r²SCAN gives a normal Ge–Ge bond plus 2 extra H atoms near the interface of GeO2 with Ge(001) (model 2) (at a depth of 0.0 Å in the Ge from interface 1) (remark: one site in one model; the defect moves or rebonds away from this site; this method missed its lab check) a bond length Ge-H (q = 0) of 1.518 Å, an ω_e of the Ge-H stretch, charge state 0 of 2166 cm-1, a fundamental Ge-H stretch frequency (anharmonic), charge state 0 of 2099 cm-1, a harmonic Ge-D stretch wavenumber at charge state 0 of 1542 cm-1 and an anharmonic Ge-D stretch wavenumber at charge state 0 of 1508 cm-1.